Simulation summary

Formula & Symmetry & System & Theory & Result \\
\hline
monoclinic BiAg$_{2}$CsS$_{3}$ & P2$_{1}$/c & - & DD-r2SCANH with spin-orbit coupling & calculated band gap 1.51 eV \\
rhombohedral Ni$_{3}$Si$_{4}$ & R$\bar{3}$m & (10$\bar{1}$7) surface, spin-unpolarized & r2SCAN & work function 4.66 eV \\
cubic Ga$_{5}$Tm$_{3}$O$_{12}$ & Ia$\bar{3}$d & - & HSE06+D3 & density 7.87 g/cm³; energy above competing phases -33 meV/atom \\
Ca7AlIr16O48 & Cm & - & r2SCAN & shear modulus 46 GPa; Young's modulus 120 GPa \\
orthorhombic SbAsSe$_{3}$ & Pnma & - & r2SCAN+D4 & density 5.54 g/cm³; energy above competing phases 17 meV/atom \\
orthorhombic Ga$_{3}$O$_{3}$N & Imm2 & - & r2SCAN & volume 10.3 Å³/atom \\
tetragonal In$_{2}$Se$_{2}$S & I4$_{1}$md & - & r2SCAN & density 4.09 g/cm³; energy above competing phases 53 meV/atom; cohesive energy 3.23 eV/atom \\
rhombohedral OsBaRb$_{2}$O$_{6}$ & R$\bar{3}$ & - & r2SCAN & volume 17.6 Å³/atom \\
rhombohedral PbTl$_{2}$S$_{2}$ & R$\bar{3}$m & - & HSE06 & calculated band gap 0.47 eV \\
orthorhombic AgMg$_{2}$Eu & Cmcm & (041) surface & r2SCAN & surface energy 0.76 J/m2 \\
rhombohedral Zn$_{16}$AgSc$_{2}$ & R3m & - & r2SCAN & energy of formation -0.21 eV/atom \\
β-MoSi$_{2}$ & - & - & DD-RSH-CAM with spin-orbit coupling & calculated excess of the least direct gap over the band gap by DD-RSH-CAM 0.52 eV \\